A H–H defect pair (H_i–H_i) in HfO2 (space group Pca21, #29) was studied in r2SCAN, where its metastable (2+/+) double donor level above the valence band equals 4.42 eV, its metastable (+/0) donor level above the valence band equals 1.55 eV, its metastable (0/−) acceptor level above the valence band equals 4.59 eV and its metastable (−/2−) double acceptor level above the valence band equals 1.95 eV.